Computed values

Calculations on SrAl$_{2}$C$_{2}$ (P-3m1) with PBEsol yield an elastic-constant Debye temperature T$_{D}$ of 701.3 K.
Calculations on Ti2MoGa (P4/mmm) with PBEsol yield an elastic-constant Debye temperature T$_{D}$ of 395.6 K.
With PBEsol, we obtain for BaBeSbH (P3m1) an elastic-constant Debye temperature T$_{D}$ of 322.1 K.
With PET-OMAD-S (machine-learned potential), we obtain for ZrTaSi (Fmmm) an elastic-constant Debye temperature T$_{D}$ of 393.1 K.
Calculations on Al$_{4}$NAs$_{2}$P (I-4) with LDA yield an elastic-constant Debye temperature T$_{D}$ of 497.8 K.
With PBEsol, we obtain for AlSiCN (P3m1) an elastic-constant Debye temperature T$_{D}$ of 1003 K.
With PBEsol, we obtain for Sn$_{2}$PbC (I-42d) an elastic-constant Debye temperature T$_{D}$ of 217.5 K.
With MACE-MPA-0+D3(BJ) (machine-learned potential), we obtain for BaPbZr$_{2}$O$_{6}$ (Imm2) an elastic-constant Debye temperature T$_{D}$ of 402.9 K.
Calculations on InAlSe$_{2}$ (P-1) with PBEsol yield an elastic-constant Debye temperature T$_{D}$ of 179.6 K.
With HISS, we obtain for AgCuAl2Se4 (I-42m) an elastic-constant Debye temperature T$_{D}$ of 267.1 K.
Calculations on Ca2PbTe3 (P-3m1) with PBEsol yield an elastic-constant Debye temperature T$_{D}$ of 213.5 K.
With PET-OMAD-S (machine-learned potential), we obtain for Sn$_{2}$GeSi (I2$_{1}$2$_{1}$2$_{1}$) an elastic-constant Debye temperature T$_{D}$ of 245.3 K.
With PBEsol, we obtain for Hf2PtNiGe2 (R3m) an elastic-constant Debye temperature T$_{D}$ of 318.1 K.
Calculations on KLaSi$_{2}$O$_{6}$ (Fm-3m) with PBEsol yield an elastic-constant Debye temperature T$_{D}$ of 802.8 K.
With HISS, we obtain for MgNi$_{2}$Al (P4/mmm) an elastic-constant Debye temperature T$_{D}$ of 455.9 K.
With PBEsol, we obtain for SnSi$_{3}$O$_{8}$ (C2/m) an elastic-constant Debye temperature T$_{D}$ of 897.6 K.
Calculations on ScInNb2S8 (P2) with MACE-MPA-0+D3(BJ) (machine-learned potential) yield an elastic-constant Debye temperature T$_{D}$ of 344.9 K.
With SevenNet-l3i5+D3(BJ) (machine-learned potential), we obtain for Cs$_{4}$AuI$_{2}$Cl (P2/m) an elastic-constant Debye temperature T$_{D}$ of 85.83 K.
Calculations on SnPb3S8 (R-3) with PET-OMat-S (machine-learned potential) yield an elastic-constant Debye temperature T$_{D}$ of 157.5 K.
Calculations on RuAuZn$_{2}$ (P4/mmm) with PBEsol yield an elastic-constant Debye temperature T$_{D}$ of 333.9 K.
With HSE06, we obtain for ZrRu2Zn (P4/mmm) an elastic-constant Debye temperature T$_{D}$ of 398.6 K.
Calculations on Ir$_{2}$Rh$_{2}$Cu (Cm) with PET-OMat-S (machine-learned potential) yield an elastic-constant Debye temperature T$_{D}$ of 388.0 K.
With PBEsol, we obtain for YScIrNi (F-43m) an elastic-constant Debye temperature T$_{D}$ of 276.9 K.
With PBEsol, we obtain for W$_{5}$Ta$_{4}$ (C2/m) an elastic-constant Debye temperature T$_{D}$ of 316.7 K.
Calculations on TaMoN$_{2}$ (Pmn2$_{1}$) with PBEsol yield an elastic-constant Debye temperature T$_{D}$ of 308.9 K.
Calculations on CaMg$_{3}$H$_{4}$N$_{4}$ (P2) with AM05 yield an elastic-constant Debye temperature T$_{D}$ of 535.2 K.
With PET-OMat-S (machine-learned potential), we obtain for BaAgBr$_{3}$ (C2/m) an elastic-constant Debye temperature T$_{D}$ of 131.6 K.
With PBEsol, we obtain for In2GaAsSb2 (Cm) an elastic-constant Debye temperature T$_{D}$ of 220.2 K.
With PBEsol, we obtain for CdZn$_{4}$SSe$_{4}$ (R3m) an elastic-constant Debye temperature T$_{D}$ of 259.1 K.
Calculations on Cs2CdGeS4 (I-4) with HSE06 yield an elastic-constant Debye temperature T$_{D}$ of 175.1 K.
Calculations on Li$_{5}$PS (P4/mmm) with vdW-DF-cx yield an elastic-constant Debye temperature T$_{D}$ of 654.5 K.
Calculations on Ta$_{2}$Mo$_{2}$CN$_{3}$ (Pmm2) with PBEsol yield an elastic-constant Debye temperature T$_{D}$ of 640.4 K.